Simulation summary

Crystal & Symmetry & System & Theory & Remark & Result \\
\hline
GaN & - & interstitial H adjacent to a Sn substitutional on Ga (H_{i}–Sn_{Ga}), net spin moment: 1 μB for charge +1, 0 μB for charge 0, metastable defect configuration for charge 0 & HSE06 & one charge is never the lowest (negative U); such values missed their lab check & luminescence band width at 0 K for capture of a hole by the defect with charge 0 0.44 eV \\
2H-WSe2 & P63/mmc & vacancy of W, net spin 2 μB at charge 0 and 3 μB at charge -1, in a metastable form at charge 0 & HISS & the spin is unsure; such values missed their lab check & luminescence band width at 0 K for capture of a hole by the defect with charge -1 0.05 eV \\
InP & - & Bi substitutional on In (Bi_{In}), overall spin moment 0 μB when the defect charge is +2, 1 μB when it is +1 & HSE06 & such values missed their lab check & luminescence band width at 0 K for capture of an electron by the defect with charge +2 0.18 eV \\
wurtzite ZnO & P63mc & vacancy of Zn next to interstitial H, net spin 1 μB at charge 0 and 0 μB at charge -1 & r2SCAN & depends on the cell's size; such values missed their lab check & luminescence band width at 0 K for capture of an electron by the defect with charge 0 0.30 eV \\
Si & - & substitutional Se impurity adjacent to a substitutional Ga impurity (Se_{Si}–Ga_{Si}), overall spin moment 0 μB when the defect charge is +1, 1 μB when it is 0 & DD-r²SCAN & such values missed their lab check & luminescence band width at 0 K for capture of an electron by the defect with charge +1 0.06 eV; luminescence band width at 0 K for capture of a hole by the defect with charge 0 0.07 eV \\
m-ZrO2 & - & N substitutional on O (N_{O}), O site surrounded by 3 Zr atoms averaging 2.09 Å away, m_tot(q = 0) = 1 μB, m_tot(q = -1) = 0 μB, q = -1 not in its ground-state configuration & HSE06 & one charge is never the lowest (negative U); such values missed their lab check & luminescence band width at 0 K for capture of an electron by the defect with charge 0 0.56 eV \\
3C-SiC & - & Cu substitutional on Si (Cu_{Si}), overall spin moment 2 μB when the defect charge is +1, 3 μB when it is 0 & HSE06 & the spin is unsure; such values missed their lab check & luminescence band width at 0 K for capture of an electron by the defect with charge +1 0.30 eV \\
zinc-blende SiGe & - & interstitial H adjacent to a Si vacancy (H_{i}–V_{Si}), ordered alloy, total magnetic moment 2 μB for q = -1 and 1 μB for q = -2 & r2SCAN & the spin is unsure; such values missed their lab check & luminescence band width at 0 K for capture of a hole by the defect with charge -2 0.10 eV \\